Simulation summary

| Compound | Space group | System | Functional | Remark | ²⁹Si A-tensor principal component of least magnitude [MHz] | ²⁹Si hyperfine parameter A2 (principal values ordered by magnitude) [MHz] | Largest-magnitude principal value of the ²⁹Si hyperfine tensor [MHz] |
|---|---|---|---|---|---|---|---|
| diamond cubic Si | Fd-3m | Al on Si's site next to S on Si's site, charge 0, spin 1/2, about Cs symmetry, nucleus: Si with 4 Si at 2.35 to 2.36 Å, 3.66 Å from the atom with the most spin | HSE06 | the isotropic part lacks core polarization | -19.3 | -21.0 | -24.2 |
| 4H-SiC | - | N_C-F_C pair, 4H polytype, charge +1, spin 1/2, on the hexagonal site of C and the quasi-cubic site of C, about C1 symmetry, nucleus: Si with 3 C at 1.87 to 1.98 Å, 3.21 Å from the atom with the most spin | HSE06 | this charge is never the stable one; rough, as it's sensitive to the k-mesh; the isotropic part lacks core polarization | -105 | -108 | -138 |